Relaxed structures from a DFT study of Be on Ga's site next to S on As's site in GaAs (F-43m)

They can include metastable forms, forms that only their symmetry keeps from distorting, and reference structures, such as a clean host or a free molecule. Many lattices were held, and may come from another functional. Learned potentials proposed many of the starting structures, and made any amorphous part.

A supercell with the defect (31 As, 1 Be, 31 Ga and 1 S atoms), relaxed in r2SCAN:
64
Lattice="0 0 -11.3358 11.3362 0 0 0 -11.3362 0" pbc="T T T"
Ga 5.671 -11.328 -11.333
Ga 2.88 -8.476 -11.304
Ga 11.328 -5.671 -11.333
Ga 2.849 -2.85 -11.327
Ga 8.476 -2.88 -11.304
Ga 0.002 -0.002 -11.328
As 4.328 -6.981 -10.024
As 6.981 -4.329 -10.024
As 1.428 -9.909 -9.921
As 7.083 -9.906 -9.921
As 9.906 -7.083 -9.921
As 1.437 -4.276 -9.92
As 4.275 -1.439 -9.921
As 9.909 -1.428 -9.921
Ga 8.496 -11.33 -8.508
Ga 5.642 -8.455 -8.548
Ga 11.33 -8.496 -8.508
Ga 2.88 -5.701 -8.529
Ga 8.456 -5.641 -8.548
Ga 5.7 -2.881 -8.529
Ga 0.003 -2.834 -8.51
Ga 2.834 -0.004 -8.511
As 4.257 -9.909 -7.096
As 9.917 -9.918 -7.087
As 1.428 -7.083 -7.096
As 7.083 -7.083 -7.099
As 4.257 -4.258 -7.092
As 9.909 -4.258 -7.095
As 1.419 -1.419 -7.085
As 7.083 -1.429 -7.096
Ga 11.333 -11.333 -5.671
Ga 2.834 -8.495 -5.665
Ga 8.496 -8.496 -5.674
Ga 0.003 -5.677 -5.665
Ga 5.67 -5.671 -5.676
Ga 2.841 -2.841 -5.68
Ga 8.493 -2.834 -5.664
Ga 5.676 -0.003 -5.666
As 1.418 -9.919 -4.25
As 7.083 -9.909 -4.24
As 4.274 -7.084 -4.231
As 9.908 -7.083 -4.24
As 7.082 -4.276 -4.23
As 1.437 -4.244 -4.231
As 4.244 -1.437 -4.231
As 9.919 -1.419 -4.249
Ga 2.84 -11.325 -2.828
Ga 0.003 -8.494 -2.835
Ga 5.7 -8.476 -2.788
Ga 2.849 -5.677 -2.819
Ga 8.475 -5.701 -2.788
Ga 5.676 -2.85 -2.818
Ga 11.324 -2.841 -2.827
Ga 8.494 -0.003 -2.834
As 4.257 -9.914 -1.411
As 9.908 -9.909 -1.411
As 1.437 -7.084 -1.394
As 9.912 -4.258 -1.411
As 1.437 -1.437 -1.424
As 7.083 -1.438 -1.394
As 6.981 -6.982 -1.34
S 4.322 -4.323 -1.345
Ga 8.456 -8.455 -0.026
Be 5.649 -5.649 -0.02

A supercell with the defect (31 As, 1 Be, 31 Ga and 1 S atoms), relaxed in HSE06:
64
Lattice="0 0 -11.3358 11.3362 0 0 0 -11.3362 0" pbc="T T T"
Ga 5.671 -11.33 -11.334
Ga 2.883 -8.474 -11.303
Ga 11.329 -5.671 -11.332
Ga 2.851 -2.852 -11.327
Ga 8.474 -2.883 -11.302
Ga 0.002 -0.002 -11.329
As 4.333 -6.976 -10.03
As 6.975 -4.334 -10.029
As 1.428 -9.908 -9.922
As 7.082 -9.907 -9.922
As 9.906 -7.083 -9.921
As 1.438 -4.275 -9.92
As 4.275 -1.439 -9.921
As 9.908 -1.429 -9.922
Ga 5.642 -8.454 -8.551
Ga 8.454 -5.643 -8.55
Ga 8.497 -11.332 -8.507
Ga 11.332 -8.498 -8.507
Ga 2.883 -5.702 -8.53
Ga 5.702 -2.883 -8.53
Ga 0.003 -2.834 -8.509
Ga 2.834 -0.004 -8.509
As 4.257 -9.907 -7.098
As 9.918 -9.918 -7.086
As 1.428 -7.082 -7.096
As 7.083 -7.083 -7.098
As 4.257 -4.258 -7.091
As 9.907 -4.257 -7.097
As 1.419 -1.419 -7.085
As 7.082 -1.429 -7.096
Ga 11.334 -11.334 -5.67
Ga 2.834 -8.495 -5.665
Ga 8.497 -8.497 -5.673
Ga 0.002 -5.675 -5.666
Ga 5.671 -5.671 -5.675
Ga 2.841 -2.841 -5.679
Ga 8.495 -2.834 -5.664
Ga 5.675 -0.002 -5.666
As 1.418 -9.919 -4.25
As 7.082 -9.908 -4.24
As 4.274 -7.084 -4.231
As 9.908 -7.082 -4.24
As 7.084 -4.275 -4.23
As 1.437 -4.244 -4.23
As 4.244 -1.438 -4.231
As 9.919 -1.419 -4.249
Ga 2.84 -11.326 -2.828
Ga 0.003 -8.495 -2.834
Ga 5.701 -8.474 -2.786
Ga 2.851 -5.677 -2.816
Ga 8.474 -5.702 -2.785
Ga 5.676 -2.852 -2.817
Ga 11.325 -2.841 -2.827
Ga 8.495 -0.004 -2.834
As 4.256 -9.914 -1.412
As 9.906 -9.907 -1.411
As 1.437 -7.084 -1.394
As 9.913 -4.258 -1.41
As 1.437 -1.438 -1.424
As 7.083 -1.439 -1.394
As 6.974 -6.976 -1.335
S 4.323 -4.324 -1.345
Ga 8.453 -8.453 -0.026
Be 5.645 -5.645 -0.024

A supercell with the defect (31 As, 1 Be, 31 Ga and 1 S atoms), relaxed in PBEsol:
64
Lattice="0 0 -11.3358 11.3362 0 0 0 -11.3362 0" pbc="T T T"
Ga 5.672 -11.331 -11.331
Ga 2.883 -8.476 -11.301
Ga 11.332 -5.673 -11.331
Ga 2.855 -2.855 -11.328
Ga 8.476 -2.884 -11.301
Ga 0.001 -0.002 -11.33
As 4.332 -6.971 -10.034
As 6.97 -4.333 -10.034
As 1.427 -9.908 -9.922
As 7.082 -9.904 -9.922
As 9.904 -7.083 -9.922
As 1.44 -4.277 -9.918
As 4.276 -1.44 -9.918
As 9.907 -1.428 -9.922
Ga 5.639 -8.453 -8.552
Ga 8.452 -5.64 -8.552
Ga 8.497 -11.33 -8.507
Ga 11.33 -8.497 -8.507
Ga 2.885 -5.703 -8.528
Ga 5.703 -2.884 -8.528
Ga 0.004 -2.833 -8.511
Ga 2.832 -0.005 -8.511
As 4.254 -9.906 -7.099
As 9.918 -9.918 -7.086
As 1.428 -7.082 -7.097
As 7.082 -7.083 -7.101
As 4.26 -4.26 -7.089
As 9.905 -4.255 -7.099
As 1.418 -1.419 -7.085
As 7.082 -1.428 -7.097
Ga 11.333 -11.334 -5.67
Ga 2.832 -8.493 -5.664
Ga 8.497 -8.497 -5.674
Ga 0.001 -5.674 -5.667
Ga 5.673 -5.673 -5.672
Ga 2.841 -2.841 -5.679
Ga 8.493 -2.832 -5.664
Ga 5.674 -0.002 -5.667
As 1.418 -9.919 -4.25
As 7.081 -9.908 -4.241
As 4.276 -7.086 -4.229
As 9.907 -7.082 -4.241
As 7.086 -4.277 -4.229
As 1.438 -4.245 -4.23
As 4.244 -1.438 -4.231
As 9.919 -1.419 -4.25
Ga 2.84 -11.325 -2.827
Ga 0.004 -8.493 -2.836
Ga 5.703 -8.476 -2.784
Ga 2.855 -5.676 -2.813
Ga 8.476 -5.703 -2.784
Ga 5.676 -2.855 -2.814
Ga 11.325 -2.841 -2.827
Ga 8.493 -0.005 -2.836
As 4.259 -9.915 -1.409
As 9.905 -9.906 -1.414
As 1.439 -7.087 -1.392
As 9.915 -4.26 -1.408
As 1.437 -1.438 -1.424
As 7.085 -1.44 -1.392
As 6.97 -6.971 -1.336
S 4.333 -4.334 -1.336
Ga 8.452 -8.452 -0.029
Be 5.632 -5.633 -0.036

A supercell with the defect (31 As, 1 Be, 31 Ga and 1 S atoms), relaxed in RPBE:
64
Lattice="0 0 -11.3358 11.3362 0 0 0 -11.3362 0" pbc="T T T"
Ga 5.672 -11.331 -11.333
Ga 2.888 -8.474 -11.298
Ga 11.33 -5.673 -11.331
Ga 2.857 -2.858 -11.327
Ga 8.474 -2.888 -11.298
Ga 0 0 -11.333
As 4.344 -6.961 -10.043
As 6.96 -4.344 -10.044
As 1.428 -9.907 -9.923
As 7.082 -9.904 -9.922
As 9.903 -7.084 -9.921
As 1.439 -4.279 -9.916
As 4.278 -1.441 -9.918
As 9.907 -1.429 -9.923
Ga 5.637 -8.448 -8.557
Ga 8.447 -5.637 -8.556
Ga 8.496 -11.33 -8.508
Ga 11.33 -8.496 -8.508
Ga 2.888 -5.706 -8.53
Ga 5.706 -2.887 -8.53
Ga 0.004 -2.833 -8.511
Ga 2.833 -0.005 -8.512
As 4.254 -9.904 -7.102
As 9.918 -9.918 -7.086
As 1.429 -7.081 -7.097
As 7.083 -7.084 -7.101
As 4.259 -4.258 -7.089
As 9.903 -4.256 -7.101
As 1.418 -1.419 -7.085
As 7.081 -1.428 -7.097
Ga 11.333 -11.333 -5.671
Ga 2.833 -8.493 -5.664
Ga 8.496 -8.496 -5.674
Ga 0.001 -5.671 -5.667
Ga 5.672 -5.673 -5.674
Ga 2.841 -2.84 -5.678
Ga 8.493 -2.833 -5.664
Ga 5.671 -0.001 -5.668
As 1.418 -9.919 -4.25
As 7.081 -9.908 -4.24
As 4.278 -7.089 -4.228
As 9.907 -7.081 -4.24
As 7.088 -4.279 -4.228
As 1.44 -4.246 -4.228
As 4.246 -1.44 -4.228
As 9.919 -1.419 -4.25
Ga 2.84 -11.325 -2.828
Ga 0.004 -8.493 -2.835
Ga 5.706 -8.474 -2.78
Ga 2.857 -5.678 -2.811
Ga 8.474 -5.706 -2.78
Ga 5.677 -2.858 -2.811
Ga 11.326 -2.84 -2.828
Ga 8.492 -0.005 -2.836
As 4.258 -9.914 -1.41
As 9.902 -9.904 -1.414
As 1.439 -7.088 -1.39
As 9.915 -4.259 -1.41
As 1.439 -1.44 -1.422
As 7.087 -1.441 -1.391
As 6.96 -6.961 -1.324
S 4.341 -4.342 -1.327
Ga 8.447 -8.448 -0.031
Be 5.627 -5.627 -0.04
